We ran DFT-LDA on Rb2InGaS4 in P2/m and found that its mean electron effective mass is 0.21 m_e.

When Ba2AsPS6 in R3 is calculated with rev-vdW-DF2, the mean electron effective mass is 0.33 m_e.

When Ag3TaS2Te2 in C2 is calculated with HSE06 hybrid DFT (remark: doubtful), the mean electron effective mass is 0.45 m_e.

We ran r²SCAN+D3(BJ)-ATM on Ca3LaY3O9 in R3 and found that its mean electron effective mass is 0.54 m_e.

We ran DFT-LDA on TlRbO in R3m and found that its mean electron effective mass is 0.24 m_e.

When Ge2BiGaTe5 in Cm is calculated with vdW-DF2 (remark: doubtful), the mean electron effective mass is 0.56 m_e.

When Al5PSb4 in R3m is calculated with r²SCAN+SOC, the mean electron effective mass is 0.18 m_e.

When Cs2ZrBr6 in P-3m1 is calculated with GGA-PBEsol (remark: doubtful), the mean electron effective mass is 1.76 m_e.

When BeMg3Te3S in Cm is calculated with GGA-PBEsol, the mean electron effective mass is 0.27 m_e.

When Mg2Cd2Te3S in Pm is calculated with GGA-PBEsol, the mean electron effective mass is 0.13 m_e.

We ran TASK on In4CdP4S in R3m and found that its mean electron effective mass is 0.13 m_e.

We ran mBEEF on ScLi2NaP2 in P-3m1 and found that its mean electron effective mass is 0.59 m_e.

We ran GGA-PBEsol on AlGa2B2N5 in Cm and found that its mean electron effective mass is 0.40 m_e.

When BaSr2O3 in P-3m1 is calculated with r²SCAN+D3(BJ), the mean electron effective mass is 0.54 m_e.

When Li2Rb3I5 in Immm is calculated with DFT-LDA, the mean electron effective mass is 0.29 m_e.

We ran DFT-LDA on InGa3AlP5 in Cm (remark: doubtful) and found that its mean electron effective mass is 0.36 m_e.

When PdKCsH2 in R3m is calculated with GGA-PBEsol, the mean electron effective mass is 0.77 m_e.

When BiZnS2Cl in C2/m is calculated with r2SCAN meta-GGA (remark: doubtful), the mean electron effective mass is 0.57 m_e.

When Tl2PdBr6 in Fm-3m is calculated with DFT-LDA (remark: doubtful: the gap is so narrow that the bands may be inverted), the mean electron effective mass is 0.33 m_e.

When BaSr3Cd2Sb4 in Cm is calculated with GGA-PBEsol, the mean electron effective mass is 0.13 m_e.

When InSc2Y2N5 in R3m is calculated with rev-vdW-DF2, the mean electron effective mass is 0.34 m_e.

We ran mBJ on Pb2Ca6NF in Fm-3m and found that its mean electron effective mass is 0.11 m_e.

When InY7O12 in Pm is calculated with DFT-LDA, the mean electron effective mass is 0.83 m_e.

We ran LAK on ZnMg3Se4 in R-3m and found that its mean electron effective mass is 0.29 m_e.

We ran PBEsol+U on AlCrCl6 in R-3 and found that its mean electron effective mass is 1.71 m_e.

When CaZnBr2 in R-3m is calculated with DFT-LDA, the mean electron effective mass is 0.34 m_e.

When NiGeO3 in R3c is calculated with DFT-LDA (remark: not the ground state), the mean electron effective mass is 0.30 m_e.

When Sr3Al2O6 in I4/mmm is calculated with LAK, the mean electron effective mass is 0.64 m_e.

When Al3NP2 in Imm2 is calculated with HLE17, the mean electron effective mass is 0.46 m_e.

When PbThK2SeS3 in Pm is calculated with LAK, the mean electron effective mass is 0.91 m_e.

When Ga5As4Sb in I-4m2 is calculated with rMGGAC, the mean electron effective mass is 0.11 m_e.

We ran GGA-PBEsol on GeSi11 in P-4m2 (remark: doubtful) and found that its mean electron effective mass is 0.26 m_e.